Simulation summary

Within PBEsol, Sr₂AuGa₃ (space group P6̄m2) is found to have a density of states within about 0.2 eV of the Fermi level of 0.607 states/eV per atom, a Drude plasma energy (mean over directions) of 4.559 eV, a Drude plasma energy (in the basal plane) of 4.505 eV, a Drude plasma energy (along c) of 4.666 eV, a resistivity times mean free path, ρλ (mean over directions) of 14.65 10⁻¹⁶ Ω m² and a resistivity times mean free path, ρλ (in the basal plane) of 15.32 10⁻¹⁶ Ω m².
Within PBEsol, LuY₂Cu (space group P4/mmm) is found to have a density of states within about 0.2 eV of the Fermi level of 1.386 states/eV per atom, a mean Fermi velocity of 2.628 10⁵ m/s, a shear modulus (Hill average) of 27.08 GPa, a Young's modulus (Hill average) of 69.51 GPa, an elastic constant C11 of 95.16 GPa and an elastic constant C12 of 30.89 GPa.
YTi₂N₃ (space group I4/mmm) (at a pressure of 4.5 GPa) was studied in HSE06, where its density of states within about 0.2 eV of the Fermi level equals 0.278 states/eV per atom.
MgPtCuGa (space group F4̄3m) was studied in WC, where its density of states within about 0.2 eV of the Fermi level equals 0.301 states/eV per atom and its mean Fermi velocity equals 10.60 10⁵ m/s.